Calculated properties

Hf-Ti-Pd compound HfTi₃Pd₂ (P4mm, No. 99) by PBEsol -> E_f -0.47 eV per atom
LaRhPdSbAs (P4/nmm, No. 129), neutral interstitial C (Cᵢ), relative to the pure elements, supercell of 30 atoms by LDA (remark: doubtful: it includes the strain energy of another functional's geometry) -> formation energy 2.83 eV
scandium gold silicide ScAu₂Si (Cmcm, No. 63), (110)-oriented surface, 11.1 Å thick film by PBEsol -> work function Φ 4.84 eV
SrPdAg4 (P-6m2), neutral Ag-on-Pd antisite, 36-atom cell by PBEsol -> DOS near E_F (about ±0.4 eV) 0.325 states/eV per atom
vanadium cadmium iodide VCdI₄ (C2/m, No. 12), 2D sheet, 2 layers thick by rVV10 -> maximum site-projected spin moment 2.709 μ_B
SrAl2TiO6 (C2/c) by MACE-MPA-0 (machine-learned potential) (remark: without LO-TO splitting) -> highest optical phonon frequency at Γ 804 cm-1
palladium nickel antimonide PdNiSb (F4̄3m, No. 216), (110)-oriented surface, 4.1 Å thick film by HISS (remark: doubtful) -> work function Φ 4.84 eV
YZnGeN3 (Cc) by LDA -> calculated largest energy gap near the Fermi level 2.344 eV, calculated HOMO-LUMO gap 2.344 eV
magnesium hafnium titanium oxide Mg₂Hf₃TiO₁₀ (Cm, No. 8) by PBEsol+DMFT -> calculated E_gap 4.45 eV
Pt-Ni-Sn compound Pt₄Ni₃Sn (I4/mmm, No. 139) by PBEsol -> E_f -0.21 eV per atom
ErSeO₃Cl (010) surface (Pnma, No. 62), 10.4 Å thick film by PBEsol -> valence band maximum below the vacuum level 6.95 eV
wurtz-stannite Ag₂CdSnS₄ by PET-OMAD-S (machine-learned potential) -> E_f -0.35 eV per atom; vs experiment: Ag2CdSnS4 (phase not stated): formation enthalpy -383.3 kJ/mol (298 K)